At the HSE06 on r²SCAN geometries level, a Zn atom (bonded to 4 O; 3.96 Å from the defect) at interstitial H (charge -1; as a hydroxyl; nearest metals Ga at 2.5 Å, Zn at 2.6 Å, Zn at 2.7 Å, Zn at 2.8 Å and Ga at 2.8 Å) in a-GaZnO (Ga:Zn = 1:2) (remark: such values missed their lab check; a learned potential made the glass; metals trap two of the electrons, and in HSE06 such forms are almost never as stable as charge +1) shows a ⁶⁷Zn NMR quadrupolar coupling parameter C_Q of 12.3 MHz.

At the r²SCAN on r²SCAN+rVV10 geometries level, the adsorbed product of the step O-H* + GaEt3 → O-GaEt2* + C2H6 on hydroxylated rutile SnO2(110) slab, 4.7 terminal OH and 4.7 μ-OH per nm² (at a coverage of 0.78/nm²) (remark: the product may have lower forms) shows an adsorption-induced vacuum level shift ΔE_vac (relative to the surface without adsorbate) of -0.11 eV.